Tm11Ce4S22 (space group C2/m), (001)-oriented surface, outermost layer a half layer of S, subsurface S and S and, on the other side, outermost layer a half layer of S, subsurface S and 2 S by r2SCAN -> mean surface excess energy per unit area 0.78 J/m2, directionally averaged mean tensile surface stress f 1.4 N/m
Y5Ge3 (space group P63/mcm), (0001) surface, ending in 2 Y over Y3Ge3 and, on the other side, ending in Y3Ge3 over 2 Y by r2SCAN -> mean surface excess energy per unit area 1.20 J/m2, directionally averaged mean tensile surface stress f 0.4 N/m